With r²SCAN, we obtain for Sc2Sb in P4/nmm (remark: the magnetic order is undecided) a largest atomic moment of 0.32 μB, a magnetisation of 0.07 T, a size of the spin polarisation at Fermi level of 11 % and a lead of parallel spins over the best other order of 1.9 meV per magnetic atom.
Calculations on VOF in P42/m with r2SCAN+U yield a volume of 10.9 Å³ per atom.
Calculations on Li2FeTeO6 in P1 with r2SCAN+U yield a volume of 10.6 Å³ per atom.
With r²SCAN, we obtain for NaMnVO4 in Cmcm, No. 63 a largest atomic moment of 4.04 μB, a magnetisation of 0.00 T and a lead of parallel spins over the best other order of -11 meV per magnetic atom.
Calculations on K2MgNbF6 in Fm-3m with r²SCAN (remark: the magnetic order is undecided) yield a largest atomic moment of 1.56 μB, a magnetisation of 0.00 T and a lead of parallel spins over the best other order of 0.0 meV per magnetic atom.
Calculations on EuBiO4 in C2/c, No. 15 with PBEsol yield an energy to lift an f electron into the empty bands, in the Hubbard-I limit of 6.0 eV.
With DD-r2SCANH with spin-orbit coupling, we obtain for Li3NbO4 in Pmn21 a computed band gap of 8.76 eV.
Calculations on TmHfS in Pnma with r²SCAN (remark: 4f moments left out; the magnetic order is undecided) yield a largest atomic moment of 0.06 μB, a magnetisation of 0.05 T, a size of the spin polarisation at Fermi level of 44 % and a lead of parallel spins over the best other order of 2 meV per magnetic atom.